When TiHfPb2O6 in P4mm, no. 99 is calculated with DFT (PBEsol) (remark: without LO-TO splitting), the highest zone-center phonon is 771 cm-1.